Calculated properties

Compound, Space group, Theory, Mass density [g/cm3], Mean NN distance [Å], Lattice constant a [Å], Unit-cell edge length c [Å], Average Sr-site bond length (6 nearest neighbors) [Å]
tetragonal S₃SeSn₂Sr₂, I4/mmm, r²SCAN, 4.538, 2.970, 5.985, 12.01, 2.996